Hf4AsTe7 (space group P3m1) | DFT-r2SCAN | density: 7.52 g/cm³ | formation energy with respect to competing phases: 59 meV per atom | crystal binding energy relative to isolated atoms: 4.60 eV/atom | total density of states (TDOS) at E_F: 0.23 per eV per atom
Ga16Co7Ti (space group I4/mmm) | DFT-r2SCAN | density: 7.11 g/cm³ | formation energy with respect to competing phases: 46 meV per atom | crystal binding energy relative to isolated atoms: 3.66 eV/atom | total density of states (TDOS) at E_F: 0.43 per eV per atom
Rh2Lu2CaGeSi2 (space group Cmc2_1) | DFT-r2SCAN | density: 8.03 g/cm³ | formation energy with respect to competing phases: 63 meV per atom | crystal binding energy relative to isolated atoms: 5.33 eV/atom | total density of states (TDOS) at E_F: 0.49 per eV per atom
CaHf2N3 (space group Immm) | DFT-r2SCAN | density: 8.65 g/cm³ | formation energy with respect to competing phases: 197 meV per atom | crystal binding energy relative to isolated atoms: 6.53 eV/atom | total density of states (TDOS) at E_F: 0.32 per eV per atom